DFT results

We ran HSE06 with r2SCAN's spin-orbit shift on a CdBr2/GeSe heterobilayer and found that its theoretical band gap Eg of GeSe is 1.82 eV and its theoretical band gap Eg of CdBr2 is 4.38 eV.
We ran HSE06 with r2SCAN's spin-orbit shift on a LaOBr/ZrS3 heterobilayer and found that its theoretical band gap Eg of ZrS3 is 2.01 eV and its theoretical band gap Eg of LaOBr is 5.54 eV.
We ran HSE06 with r2SCAN's spin-orbit shift on a MoSSe/WSi2N4 heterobilayer and found that its theoretical band gap Eg of WSi2N4 is 2.73 eV and its theoretical band gap Eg of MoSSe is 1.94 eV.
When a MoSi2N4/HfS2 heterobilayer is calculated with HSE06 with r2SCAN's spin-orbit shift, the theoretical band gap Eg of HfS2 is 2.01 eV and the theoretical band gap Eg of MoSi2N4 is 2.40 eV.